monoclinic Cs1 Cu1 Lu1 Te3 (P2$_1$/m)
functional: r²SCAN+rVV10
shortest Cu–Te bond length: 2.60 angstrom
shortest Lu–Te bond length: 2.98 angstrom
shortest Cs–Te bond length: 3.78 angstrom

Mg$_3$Ag$_2$Zn$_7$ (R-3m)
functional: DFT (r2SCAN)
shortest Zn–Zn distance: 2.54 angstrom
shortest Ag–Zn bond length: 2.69 angstrom
shortest Mg–Ag bond length: 2.97 angstrom
shortest Mg–Zn bond length: 2.97 angstrom

C8H5FeNO2S (P-1)
functional: r²SCAN+rVV10
shortest H–C bond length: 1.08 angstrom
shortest C–O bond length: 1.15 angstrom
shortest N–C bond length: 1.17 angstrom
shortest C–S bond length: 1.66 angstrom
shortest Fe–C bond length: 1.75 angstrom

ScPSe$_2$S$_2$ (P-1)
functional: r²SCAN+rVV10
shortest P–S bond length: 2.01 angstrom
shortest P–Se bond length: 2.21 angstrom
shortest Sc–S bond length: 2.56 angstrom

BaCaMg (I4mm)
functional: DFT (r2SCAN)
shortest Ca–Mg bond length: 3.44 angstrom
shortest Ba–Mg bond length: 3.78 angstrom

monoclinic As1 La4 N1 Se2 (P2/m)
functional: r²SCAN+rVV10
shortest La–N bond length: 2.71 angstrom
shortest La–As bond length: 2.94 angstrom
shortest La–Se bond length: 3.00 angstrom

Ba$_4$SrGaAl$_5$ (P-6m2)
functional: DFT (r2SCAN)
shortest Al–Al distance: 2.71 angstrom
shortest Ba–Al bond length: 3.48 angstrom
shortest Sr–Ga bond length: 3.48 angstrom

Nd$_2$PdGa$_{12}$ (P4/nbm)
functional: DFT (r2SCAN)
shortest Ga–Ga distance: 2.45 angstrom
shortest Pd–Ga bond length: 2.55 angstrom
shortest Nd–Ga bond length: 3.18 angstrom

Heusler Fe$_2$VSn
functional: DFT (r2SCAN)
shortest Fe–Sn bond length: 2.61 angstrom
shortest Fe–V bond length: 2.61 angstrom

BaCa$_2$La (P4/mmm)
functional: DFT (r2SCAN)
shortest Ca–La bond length: 3.77 angstrom
shortest Ba–Ca bond length: 4.14 angstrom

Cs2U3Po2O14 (P-1)
functional: DFT (r2SCAN)
shortest U–O bond length: 1.82 angstrom
shortest Po–O bond length: 2.00 angstrom
shortest Cs–O bond length: 2.96 angstrom

Ba2TiTe4 (P21/m)
functional: r²SCAN+rVV10
shortest Ti–Te bond length: 2.58 angstrom
shortest Ba–Te bond length: 3.48 angstrom